First-principles data

With PBEsol, we obtain for the band of the symmetric C-H stretch of CH3 bonded to Si (3 modes per cell) at the reacting site before the step O-SiMe3* + Si2Cl6 → O-Si(SiCl3)Cl2* + SiMe3Cl (earlier: SiMe3(NMe2) binds at O-H and loses NMe2 as HNMe2; SiCl3 = trichlorosilyl) on Q³ α-cristobalite SiO₂(101) surface (4.9 SiOH nm⁻²) (1.6 nm² cell) an avg. bond length (stretching bonds) of 1.104 Å.